{"formula": "Tl4Sb2S5", "sg": "Cm", "xc": "r2SCAN+rVV10 shifted to the HSE06 gap", "calculated absorption threshold measured from the band-gap energy [eV]": 0.44, "E_onset (direct absorption, α = 10/μm) [eV]": 2.50, "589 nm absorption coefficient due to k-conserving transitions [per μm]": 6.2, "photovoltaic efficiency limit of a 0.5 μm film from direct optical transitions [%]": 18.8}
{"formula": "PdCsI2Br6", "sg": "C2", "xc": "r2SCAN+rVV10 shifted to the HSE06 gap", "calculated absorption threshold measured from the band-gap energy [eV]": 0.06, "E_onset (direct absorption, α = 10/μm) [eV]": 1.76, "589 nm absorption coefficient due to k-conserving transitions [per μm]": 19, "photovoltaic efficiency limit of a 0.5 μm film from direct optical transitions [%]": 30.8}
{"formula": "Cu4P3Se4", "sg": "P-1", "xc": "r2SCAN shifted to the HSE06 gap", "calculated absorption threshold measured from the band-gap energy [eV]": 0.29, "E_onset (direct absorption, α = 10/μm) [eV]": 2.40, "589 nm absorption coefficient due to k-conserving transitions [per μm]": 3.9, "photovoltaic efficiency limit of a 0.5 μm film from direct optical transitions [%]": 19.5}
{"formula": "CdS", "sg": "R3m", "xc": "r2SCAN+rVV10 shifted to the HSE06 gap", "calculated absorption threshold measured from the band-gap energy [eV]": 0.03, "E_onset (direct absorption, α = 10/μm) [eV]": 3.50, "589 nm absorption coefficient due to k-conserving transitions [per μm]": 0.00, "photovoltaic efficiency limit of a 0.5 μm film from direct optical transitions [%]": 17.4}
{"formula": "Cu6La12O25", "sg": "C2", "xc": "r2SCAN shifted to the HSE06 gap", "calculated absorption threshold measured from the band-gap energy [eV]": 0.00, "E_onset (direct absorption, α = 10/μm) [eV]": 1.31, "589 nm absorption coefficient due to k-conserving transitions [per μm]": 37, "photovoltaic efficiency limit of a 0.5 μm film from direct optical transitions [%]": 32.9}
{"formula": "NbOIBr", "sg": "C2", "xc": "r2SCAN+rVV10 shifted to the HSE06 gap", "calculated absorption threshold measured from the band-gap energy [eV]": 0.44, "E_onset (direct absorption, α = 10/μm) [eV]": 2.98, "589 nm absorption coefficient due to k-conserving transitions [per μm]": 2.3, "photovoltaic efficiency limit of a 0.5 μm film from direct optical transitions [%]": 16.5}
{"formula": "RbCs2OCl", "sg": "Cmcm", "xc": "r2SCAN+rVV10 shifted to the HSE06 gap", "calculated absorption threshold measured from the band-gap energy [eV]": 0.37, "E_onset (direct absorption, α = 10/μm) [eV]": 4.06, "589 nm absorption coefficient due to k-conserving transitions [per μm]": 0.00, "photovoltaic efficiency limit of a 0.5 μm film from direct optical transitions [%]": 6.8}
{"formula": "PuTlLiBr6", "sg": "P-31c", "xc": "r2SCAN+rVV10 shifted to the HSE06 gap", "calculated absorption threshold measured from the band-gap energy [eV]": 0.31, "E_onset (direct absorption, α = 10/μm) [eV]": 2.78, "589 nm absorption coefficient due to k-conserving transitions [per μm]": 3.9, "photovoltaic efficiency limit of a 0.5 μm film from direct optical transitions [%]": 21.7}
{"formula": "NaCu2Se2O10H2", "sg": "C2/m", "xc": "r2SCAN shifted to the HSE06 gap", "calculated absorption threshold measured from the band-gap energy [eV]": 0.02, "E_onset (direct absorption, α = 10/μm) [eV]": 2.33, "589 nm absorption coefficient due to k-conserving transitions [per μm]": 0.00, "photovoltaic efficiency limit of a 0.5 μm film from direct optical transitions [%]": 15.8}
{"formula": "Tb2CrN4", "sg": "P21/m", "xc": "r2SCAN shifted to the HSE06 gap", "remark": "4f levels left out", "calculated absorption threshold measured from the band-gap energy [eV]": 0.52, "E_onset (direct absorption, α = 10/μm) [eV]": 3.06, "589 nm absorption coefficient due to k-conserving transitions [per μm]": 0.00, "photovoltaic efficiency limit of a 0.5 μm film from direct optical transitions [%]": 8.4}
{"formula": "ZnTe", "sg": "P4_2/mnm", "xc": "r2SCAN shifted to the HSE06 gap + SOC", "calculated absorption threshold measured from the band-gap energy [eV]": 0.08, "E_onset (direct absorption, α = 10/μm) [eV]": 3.21, "589 nm absorption coefficient due to k-conserving transitions [per μm]": 0.00, "photovoltaic efficiency limit of a 0.5 μm film from direct optical transitions [%]": 17.4}
{"formula": "CrRb2CsO4", "sg": "I-42m", "xc": "r2SCAN+U shifted to the HSE06 gap", "calculated absorption threshold measured from the band-gap energy [eV]": 0.25, "E_onset (direct absorption, α = 10/μm) [eV]": 4.92, "589 nm absorption coefficient due to k-conserving transitions [per μm]": 0.00, "photovoltaic efficiency limit of a 0.5 μm film from direct optical transitions [%]": 2.6}